Computed values

- Ba4SrB3N6 in Im-3m: r2SCAN Fermi-level density of states 0.67 per eV per atom
- Li2RhH4 in I4/mmm: r2SCAN average Li Bader charge 0.89 e, average Rh Bader charge -0.16 e, average H Bader charge -0.41 e
- NiAs-type titanium(II) selenide: r2SCAN (remark: metallic, and in good metals electrons carry most of the heat) B/G 1.15, longitudinal wave speed cL 5.45 km/s, shear-wave speed cs 3.46 km/s, Debye sound velocity vD 3.80 km/s, θD 431 K, minimum lattice contribution to the thermal conductivity 1.0 W/(m·K)
- CsNpBr4 in Cmcm: r2SCAN+U mean Cs Bader volume 41.1 Å^3, mean Np Bader volume 22.3 Å^3, mean Br Bader volume 43.6 Å^3